Simulation summary

Crystal & Space group & System & Theory & Remark & Principal ¹⁷O hyperfine value (smallest in size) [MHz] & Principal ¹⁷O hyperfine value (middle in size) [MHz] & Principal ¹⁷O hyperfine value (largest in size) [MHz] & Core-polarization part of the isotropic ¹⁷O hyperfine coupling [MHz] \\
\hline
alpha-quartz SiO2 & P3221 & N on O's site next to Sn on Si's site, charge 0, spin 1/2, about C1 symmetry, nucleus: O with 2 Si at 1.60 Å, 2.64 Å from the atom with the most spin & HSE06 hybrid DFT & - & -1.96 & -2.47 & -6.62 & 0.84 \\
monoclinic hafnium dioxide & P21/c & Co interstitial (Co_i), charge +1, spin 1, about Ci symmetry, nucleus: O with 1 Co at 2.04 Å and 3 Hf at 2.11 to 2.15 Å, 2.04 Å from the atom with the most spin, mean of 2 alike & HSE06 hybrid DFT & - & -13.3 & -13.3 & -23.5 & 1.66 \\
alpha-aluminium oxide & R-3c & O–C complex (O_i–C_Al), charge 0, spin 1/2, about C1 symmetry, nucleus: O with 1 C at 1.20 Å, part of the defect, 1.84 Å from the atom with the most spin & HSE06 hybrid DFT & this charge is never the stable one & -87.3 & -89.8 & -229 & 35.1 \\
monoclinic zirconium oxide & P21/c & Fe atom occupying a Zr lattice site (Fe_Zr), charge +2, spin 3, about C1 symmetry, nucleus: O with 1 Fe at 2.06 Å and 3 Zr at 2.12 to 2.24 Å, 2.06 Å from the atom with the most spin & HSE06 hybrid DFT & - & -8.55 & -8.61 & -17.1 & 2.60 \\